* rhombohedral manganese tin nitride Mn₃SnN [R-3m, No. 166], at 4 GPa: PBE change in volume -3.740 %
* tetragonal Zr₂HfGeO₈ [P-4m2, No. 115], at 10 GPa: PBE change in volume -5.475 %
* rhombohedral ordered SnSi₁.₅Ge₀.₅C₂ [R3m, No. 160], at 3 GPa: rev-vdW-DF2 change in volume -3.118 %
* GeZrO3 [I4/m], at 1.5 GPa: rev-vdW-DF2 change in volume -5.799 %